DFT results

single H atom trapped in an O vacancy in amorphous InGaZnO4, cooled at 3 K/ps, Fermi level at the conduction band minimum, against ½O2 and ½H2 | r2SCAN (remark: a learned potential made the glass; not checked against measurements) | standard deviation of the site-dependent formation energy for the charge state q = +1: 0.42 eV